DFT results

## La2WO6 (space group I-42m), +2% biaxial strain in the (001) plane, other dimensions held
DFT-PBE results
energy relative to the unstrained cell: 8.618 meV/atom
mean in-plane stress, positive in tension: 3.866 GPa

## CoFeSi₄ (space group R-3m), uniaxially strained by +1.2% along [1-100]
vdW-DF results
volume: 13.6 Å³/atom

## Si₇Sn (space group P-4m2)
GFN1-xTB (tight binding) results
shear modulus (Hill average): 39.00 GPa
Young's modulus (Hill average): 100.9 GPa
elastic constant C11: 141.1 GPa
elastic constant C12: 39.52 GPa
elastic constant C13: 62.70 GPa
elastic constant C33: 123.2 GPa

## Cl₃P₃Sb₄ (space group Cm)
DFT (LDA) results
remark: doubtful: it includes the strain energy of another functional's geometry
formation energy: -0.20 eV/atom

## Co₃GeNi₃Si₂ (space group Pm), lattice fixed to that of Pd₃Ni₃GeSi₂
DFT-PBEsol results
computed band gap: 0.00 eV

## PbS₂Ta (space group P6₃/mmc), biaxially strained by -0.8% in the (0001) plane
DFT-PBE results
volume: 21.9 Å³/atom

## Hg₄SeTe₃ (space group P3m1)
PET-OMAD-S (machine-learned potential) results
volume: 33.2 Å³/atom

## KNaHI (space group P4mm)
WC results
elastic constant C11: 27.54 GPa
elastic constant C12: 6.18 GPa
elastic constant C13: 6.17 GPa
elastic constant C33: 26.19 GPa
elastic constant C44: -0.20 GPa